Calculated properties

We ran PET-OMAD-S (machine-learned potential) on Ca4SbS2Cl [I4/mmm] (on the lattice of Ca4AsS2Cl) and found that its single-crystal elastic constant C44 is 21.02 GPa, its Poisson's ratio (Hill) is 0.276, its polycrystalline longitudinal sound velocity is 5.662 km/s, its transverse acoustic velocity vT in polycrystalline form is 3.149 km/s and its Debye temperature derived from elastic moduli is 364.3 K.
When TaIrCuIn [F-43m] is calculated with r2SCAN, the single-crystal elastic constant C44 is 95.12 GPa and the Poisson's ratio (Hill) is 0.425.
We ran PBEsol on CoInSn [F-43m] and found that its single-crystal elastic constant C44 is 41.87 GPa, its Poisson's ratio (Hill) is 0.312, its polycrystalline longitudinal sound velocity is 4.432 km/s, its transverse acoustic velocity vT in polycrystalline form is 2.318 km/s and its Debye temperature derived from elastic moduli is 289.8 K.
When Co2Al3 [P-3m1] is calculated with PET-OMat-S (machine-learned potential), the single-crystal elastic constant C44 is 72.27 GPa, the Poisson's ratio (Hill) is 0.268, the polycrystalline longitudinal sound velocity is 6.989 km/s, the transverse acoustic velocity vT in polycrystalline form is 3.937 km/s and the Debye temperature derived from elastic moduli is 545.4 K.
We ran MACE-MPA-0 (machine-learned potential) on Hf8CoPd3 [P4/mmm] and found that its single-crystal elastic constant C44 is 69.36 GPa, its Poisson's ratio (Hill) is 0.328, its polycrystalline longitudinal sound velocity is 3.986 km/s, its transverse acoustic velocity vT in polycrystalline form is 2.018 km/s and its Debye temperature derived from elastic moduli is 252.1 K.
We ran MACE-MPA-0 (machine-learned potential) on Nb4ZrC3 [P6_3/mmc] and found that its single-crystal elastic constant C44 is 31.42 GPa, its Poisson's ratio (Hill) is 0.371, its polycrystalline longitudinal sound velocity is 6.396 km/s, its transverse acoustic velocity vT in polycrystalline form is 2.897 km/s and its Debye temperature derived from elastic moduli is 404.9 K.
We ran MACE-MPA-0 (machine-learned potential) on Nb4CrMoB4 [P4/m] and found that its single-crystal elastic constant C44 is 190.7 GPa, its Poisson's ratio (Hill) is 0.262, its polycrystalline longitudinal sound velocity is 8.174 km/s, its transverse acoustic velocity vT in polycrystalline form is 4.645 km/s and its Debye temperature derived from elastic moduli is 673.1 K.
When AgCu [P4/mmm] is calculated with EAM (force field), the single-crystal elastic constant C44 is 56.25 GPa, the Poisson's ratio (Hill) is 0.369, the polycrystalline longitudinal sound velocity is 4.116 km/s, the transverse acoustic velocity vT in polycrystalline form is 1.875 km/s and the Debye temperature derived from elastic moduli is 255.7 K.